{"formula": "polar orthorhombic HfO2 (space group Pca2₁)", "case": "coherent with the (011) plane of the polar phase at +2% biaxial strain, in its own most stable orientation", "xc": "r²SCAN", "remark": "not checked against measurements", "shortest edge of the pseudocubic cell [Å]": 5.037, "middle edge of the pseudocubic cell [Å]": 5.080, "longest edge of the pseudocubic cell [Å]": 5.352}
{"formula": "amorphous WO3 with 4.1 OH per nm² (a model of tungsten's native oxide)", "case": "reaction O-H* + HfCp2Me2 → O-Hf(C5H5)Me2* + CpH (HfCp2Me2 = bis(cyclopentadienyl)dimethylhafnium), 1.46 nm² cell, gas at 10 Pa", "xc": "transition-state theory on r²SCAN+rVV10", "remark": "this method missed its lab check on sticking probabilities; a higher saddle may lie on the way; an unconfirmed saddle; one patch of a glass that a learned potential made; with estimated vibrations", "log10 of the net rate per site in s⁻¹, ignoring competing reactions (150 °C)": -5.5, "log10 of the net rate per site in s⁻¹, ignoring competing reactions (250 °C)": -4.8, "log10 of the net rate per site in s⁻¹, ignoring competing reactions (350 °C)": -4.4, "log10 of the net rate per site in s⁻¹, ignoring competing reactions (450 °C)": -4.0}
{"formula": "conversion of adsorbed Al(C2H5)2 and adsorbed Ta(CH3)3Cl2 into adsorbed Al(C2H5)2Cl and adsorbed Ta(CH3)3Cl on Al-terminated Al3Ta(110)", "xc": "optB88-vdW//rev-vdW-DF2", "remark": "this method puts whole depositions too far uphill; an adsorbed state has a lower form, perhaps behind a barrier", "reaction energy (each species adsorbed separately) [eV]": -2.10}
{"formula": "indium phosphide", "case": "substitutional magnesium on the indium site (Mg_In), defect charge of -1", "xc": "r²SCAN", "remark": "such values missed their lab check, which had only other elements; one k-point can split like atoms by about 0.3 eV", "initial-state P 2p binding-energy shift from the perfect crystal (mean over 4 atoms 2.5 Å from the defect's centre) [eV]": -0.69, "initial-state In 3d binding-energy shift from the perfect crystal (mean over 11 atoms 4.1 Å from the defect's centre) [eV]": -0.28}
{"formula": "alpha-silicon nitride", "case": "argon interstitial (Ar_i)", "xc": "r²SCAN with HSE06 band edges", "remark": "the carriers may be the host's own; a lower state may be missing; a charge may not be stable", "lowest stable charge [e]": -2}
{"formula": "HfZrO4", "sg": "Pc", "case": "Ge on Hf's site, polar orthorhombic phase, Hf and Zr in alternate (001) planes, charge +1, spin 1/2, about C1 symmetry, nucleus: Ge with 6 O at 1.89 to 1.98 Å, part of the defect, 1.89 Å from the atom with the most spin", "xc": "HSE", "remark": "the isotropic part lacks core polarization", "isotropic ⁷³Ge hyperfine coupling a [MHz]": 16.1, "axial ⁷³Ge hyperfine coupling b (A∥ = a + 2b) [MHz]": 0.41}
{"formula": "HfO2:Ce (Pca2₁, Ce on 6.25% of cation sites)", "case": "(001) layer biaxially strained by +2%, one Hf30Ce2O64 quasirandom cell, no configurational averaging", "xc": "r²SCAN+rVV10", "mean Bader charge of Ce [e]": 2.42, "mean Bader charge of Hf [e]": 2.74, "mean Bader charge of O [e]": -1.36}
{"formula": "formation of Ni(C2H5)I(CO)3 from Ni(CO)3 and CH3CH2I by gas-phase oxidative addition", "xc": "transition-state theory with Eckart tunneling on ωB97M-V//ωB97X-D3(BJ)", "remark": "this method missed its lab check on rates; may be far slower at low pressure; backside and radical paths weren't searched", "log10 of the reaction probability per collision (100 °C, high-pressure limit)": -19.5, "log10 of the reaction probability per collision (200 °C, high-pressure limit)": -16.4, "log10 of the reaction probability per collision (300 °C, high-pressure limit)": -14.5, "log10 of the reaction probability per collision (400 °C, high-pressure limit)": -13.1}